non-crystalline In-Ga oxide of metal composition In:Ga = 1:2, Ga atom (bonded to 5 O; 2.42 Å from the defect) at an O vacancy (charge +2; the missing O was bonded to 1 In and 2 Ga; nearest metals Ga at 2.1 Å, Ga at 2.4 Å, Ga at 2.8 Å, In at 3.2 Å and Ga at 3.4 Å) by r²SCAN (remark: such values missed their lab check; a learned potential made the glass; includes a lasting rearrangement of the glass) => nuclear quadrupole coupling constant C_Q of ⁷¹Ga -18.6 MHz, EFG asymmetry parameter η 0.81
amorphous multicomponent oxide with In, Ga and Zn cations in a mole ratio of 2:3:1, Ga atom (bonded to 4 O and 1 H; to 5 O without the defect; 1.92 Å from the defect) at an O vacancy holding one H (charge -1; as H on metal; the missing O was bonded to 1 In, 2 Ga and 1 Zn; nearest metals Zn at 1.6 Å, Ga at 2.0 Å, Ga at 2.1 Å, In at 2.5 Å and Ga at 2.9 Å) by r²SCAN (remark: such values missed their lab check; a learned potential made the glass; it may ionize in a larger cell; metals trap two of the electrons, and in HSE06 such forms are almost never as stable as charge +1) => nuclear quadrupole coupling constant C_Q of ⁷¹Ga 23.1 MHz, EFG asymmetry parameter η 0.70